Calculated properties

r2SCAN+rVV10 gives the etch step (*N)SiF3 + Cl2(g) → *NCl + SiClF3(g) (Cl2 breaking the last Si-N back bond; once the site has reacted with 2 HF; the site also has a dative bond) on (0001) surface of β-Si3N4 terminated by NH2 (6.0 nm⁻²) and NH (6.0 nm⁻²) (lateral cell size: 1.50 nm²) (remark: the reference surface relaxed to a lower form) a zero-point energy correction to the adsorption energy prior to reaction of 0.02 eV.

r2SCAN+rVV10 gives the reaction AsH2C(CH3)3(g) + Cl* → AsHC(CH3)3* + HCl(g) (exchange with a surface group; the molecule's H atom bonds to the surface group's Cl atom, and the rest of the molecule stays on the surface) at a surface Ga atom on (110) face of GaP, otherwise bare (hydrogen attached to an adjacent phosphorus atom, in-plane cell area 1.25 nm²) a ZPE correction to the pre-reaction adsorption energy of 0.02 eV and a ZPE correction to the reaction energy from separated reactants to separated products of -0.06 eV.

r2SCAN+rVV10 gives the reaction O-InEt2* + O3 → O-InEt(OOOEt)* (oxidant's insertion; following O-H* + InEt3 → O-InEt2* + C2H6; the grafted In is bonded to one O and one OH of the surface) on α-cristobalite SiO2(101) with 4.9 single silanols per nm² (1.63 nm² cell) (remark: an electron probably moves on adsorption; the surface has already gained unpaired spins) a ZPE correction to the adsorption energy of the unreacted adsorbed state of -0.04 eV.

r2SCAN+rVV10 predicts that the etch step *AlCl + Cl2(g) → *AlCl-Cl + Cl (on 1 Al), where Cl is shared with Al (Cl2 splitting its Cl-Cl bond; once the site has reacted with 1 Cl2) on uncovered AlN (10-10) crystal face (lateral cell size: 0.93 nm²) has a zero-point energy correction to the adsorption energy prior to reaction of 0.03 eV.

r2SCAN+rVV10 gives the etch step *InCl2 + Cl2(g) → *InCl2-Cl + Cl (on 1 As) (Cl2 splitting its Cl-Cl bond; once the site has reacted with 2 Cl2) on InAs(110) at zero adsorbate coverage (in-plane supercell area: 1.57 nm2) a ZPE correction to the adsorption energy before reaction of 0.01 eV.

r2SCAN+rVV10 gives the reaction HfCl4 → HfCl3* + Cl* (dissociative adsorption) on bare p(2×2) reconstruction of Si(100), dimers buckled (1.18 nm² simulation cell) (remark: a more strongly bound state lies off this path) a ZPE correction to the adsorption energy of the unreacted adsorbed state of 0.02 eV.

r2SCAN+rVV10 predicts that the ligand transfer Cl* + BBr3 → Br* + BClBr2, which hands Br to a top Ni atom (originally bonded to 5 Cl) on NiCl2(10-14) surface (in-plane supercell area: 1.44 nm2) has a ZPE correction to the adsorption energy before reaction of 0.02 eV and a ZPE correction to the reaction energy (separated reactants → separated products) of 0.00 eV.